Computed values

Q: What does r2SCAN+rVV10 give for As4 Mn11 Te5(001) surface (space group Cmme) (remark: may be polar)?
A: The surface formation energy is 0.62 J/m2.

Q: What does r2SCAN give for Mo1 O6 Ru1 Sc1 (space group Pc)?
A: The density is 5.58 g/cm3, the signed distance to the hull of all other phases (positive above) is 59 meV per atom and the cohesive energy of the solid is 5.94 eV/atom.

Task: estimate the r2SCAN result for Co5 Ge1 (space group P2_1/m).
Answer: modulus of rigidity (G) 48 GPa and Young modulus 133 GPa

Q: What does r2SCAN give for Be1 Ga2 N4 Si1 (space group P3m1)?
A: The average volume per atom is 10.1 Å^3/atom.